Computed values

We ran PBEsol on r2SCAN+rVV10 geometries on nitrogen substituted on the oxygen site at the 180° domain wall on (010) in ferroelectric Pca2_1 HfO2 (with the tetragonal pattern kept and the polar layers in register, at -2% biaxial strain across the polar axis, charge -1, defect at (0.25, 0.75, 0.25) of the non-polar parent's cell, 3-fold O site, one defect per 52 Å² of wall) (remark: not checked against measurements; uncorrected for its images' field, which can attract the wall) and found that its size of its energy difference between the two domains is 0.001 eV.

We ran PBEsol on r2SCAN+rVV10 geometries on substitutional Sr on the Hf site with a paired O vacancy at the 180° domain boundary on the (100) plane in polar Pca2₁ Hf0.5Zr0.5O2 (tetragonal pattern inverted, polar layers in registry, alternating-layer cation order along c, q = 0, defect sites (0, 0, 0) and (0.25, -0.25, 0.25) in the nonpolar reference cell, 3-coordinate O site, 1 complex per 51 Å² of DW) (remark: not checked against measurements) and found that its size of its energy difference between the two domains is 0.005 eV.